First-principles data

At the r²SCAN+U level, KCaNpBr6 (P-31c) shows a cell volume per atom of 38.2 Å3/atom.
At the r²SCAN level, tetragonal SrRh2Ga2 (I4/mmm) shows a bare Drude plasma energy of 2.63 eV, a lowest plasmon energy of 13.03 eV, a plasmonic figure of merit −ε′/ε″ at 633 nm of 0.39, a solar absorptance α_s (opaque) of 41 %, a VLT (10 nm film) of 31 % and a width of the hyperbolic region of 0.00 eV.
According to r²SCAN, orthorhombic Ti3MoGa2 (Cmmm) has a shortest Ti–Ga distance of 2.65 angstrom and a shortest Ti–Mo distance of 2.73 angstrom.
According to r²SCAN, tetragonal Ti4RhPd (P4/mmm) has a shear modulus of elasticity of 70.7 GPa, a Young's modulus E of 185 GPa, a Poisson's ratio (μ) of 0.31, a density ρ of 7.13 g cm⁻³, a bulk modulus −V(∂P/∂V) of 161 GPa and a Ranganathan–Ostoja-Starzewski anisotropy index of 0.60.